crystal & symmetry & case & functional & result \\
\hline
Bi$_{4}$SrBaO$_{12}$ & C2/m, monoclinic & ε$_{biax}$ = +0.8% in the (001) plane & PBEsol & strain energy 0.470 meV per atom; average in-plane stress (σ$_{xx}$ + σ$_{yy}$)/2 (tensile > 0) 0.728 GPa \\
Ni$_{3}$MnS$_{4}$ & P-43m, cubic & - & PBEsol & Poisson's ratio (Voigt–Reuss–Hill average) 0.312; polycrystalline P-wave velocity 5.084 km/s; transverse wave speed c$_{T}$ in a polycrystalline solid 2.659 km/s; Θ$_{D}$ (elastic) 349.5 K \\